Simulation summary

[DFT-r2SCAN] wurtzite-structure AlN with 4.17% of its cation sites occupied by B, (0001) film, +2% biaxial strain, one Al46B2N48 SQS (remark: the same calculation in r2SCAN+rVV10 missed its lab check): high-frequency dielectric constant perpendicular to the c axis = 4.28, ε∞ (E ∥ c) = 4.42
[rev-vdW-DF2] In atom occupying the N lattice site of a freestanding h-BN single layer (remark: a further charge may be stable): stable charge state at midgap Fermi level = 0.00 e
[DFT-r2SCAN] Cl impurity at the Σ5 (310)[001] symmetric tilt grain boundary in face-centered cubic Rh, replacing rhodium 1.5 Å from the grain-boundary plane, one solute atom for every 0.91 nm² (remark: this method missed its lab check; the solute relaxes over 1 Å off that site): segregation energy from substitutional solution in bulk rhodium (negative when the solute is bound) = -1.44 eV
[DFT-r2SCAN] amorphous oxide with a metal composition of In:Ga:Zn = 5:1:3, O atom (bonded to 1 In and 3 Zn; 3.68 Å from the defect) at interstitial H (charge +1; as a hydroxyl; nearest metals Zn at 2.4 Å, In at 2.5 Å, In at 2.8 Å, In at 3.0 Å and In at 3.1 Å) (remark: such values missed their lab check; a learned potential made the glass): ¹⁷O quadrupole coupling C_Q (eQV_zz/h) = -1.98 MHz, η (EFG) = 0.86